crystal  case  functional  remark  result
unsupported 5-cation-layer (111) slab cleaved from ferroelectric o-ZrO₂ (Pca21)  polar direction c, strained -1.5% along both in-plane directions, compensating ions added per 44 Å² cell: 1 OH⁻ on the positive side, 1 H⁺ on the negative side  r²SCAN+rVV10  not checked against measurements  average bond length of 2-fold coordinated O at the positive polar surface 2.04 angstrom; mean net Bader charge of O coordinated to 2 metal atoms at the positive polar face -1.29 e; average bond length of 3-fold coordinated O at the positive polar surface 2.16 angstrom; mean net Bader charge of O coordinated to 3 metal atoms at the positive polar face -1.33 e; average bond length of 4-fold coordinated O at the positive polar surface 2.18 angstrom; mean net Bader charge of O coordinated to 4 metal atoms at the positive polar face -1.35 e
a free-standing (111) film of 3 cation layers cut from polar orthorhombic (Pca21) Hf0.5Zr0.5O2  polar axis c, Hf and Zr in alternate planes, 1×2 cell, with 1 × (O²⁻ added on the positive face and O²⁻ taken off on the negative face) per 91 Å² cell  r²SCAN+rVV10  not checked against measurements  average M–O_2c bond length on the negative polar face 2.01 angstrom; mean Bader charge on O atoms coordinated to 2 cations on the negatively poled surface -1.27 e; average M–O_3c bond length on the negative polar face 2.15 angstrom; mean Bader charge on O atoms coordinated to 3 cations on the negatively poled surface -1.33 e; average M–O_4c bond length on the negative polar face 2.18 angstrom; mean Bader charge on O atoms coordinated to 4 cations on the negatively poled surface -1.34 e
unsupported ultrathin film of rutile-phase TiO₂ (P42/mnm) consisting of 6 cation planes parallel to (101)  2×1 slab, coverage of 5 H₂O per 50 Å² on each face  r²SCAN+rVV10  not checked against measurements; some molecules are loosely bound and turn easily; sensitive to the arrangement of H  average bond length of 2-fold coordinated O at the surface with the lower vacuum level 1.86 angstrom; average Bader charge of O bonded to 2 cations at the surface with the lower vacuum level -1.14 e; average bond length of 3-fold coordinated O at the surface with the lower vacuum level 1.98 angstrom; average Bader charge of O bonded to 3 cations at the surface with the lower vacuum level -1.19 e; average bond distance d_avg on the lower-vacuum-level face for OH coordinated by 1 cation 1.99 angstrom; ⟨q_Bader⟩ for OH coordinated by 1 cation on the lower-E_vac surface -0.64 e
unsupported 5-cation-layer (111) slab cleaved from ferroelectric o-HfO₂ (Pca21)  spontaneous polarization along c, positive termination takes up 1 OH⁻ and negative termination 1 H⁺, both per 45 Å²  r²SCAN+rVV10  not checked against measurements  average bond length of 2-fold coordinated O at the positive polar surface 2.02 angstrom; mean net Bader charge of O coordinated to 2 metal atoms at the positive polar face -1.28 e; average bond length of 3-fold coordinated O at the positive polar surface 2.16 angstrom; mean net Bader charge of O coordinated to 3 metal atoms at the positive polar face -1.33 e; average bond length of 4-fold coordinated O at the positive polar surface 2.18 angstrom; mean net Bader charge of O coordinated to 4 metal atoms at the positive polar face -1.34 e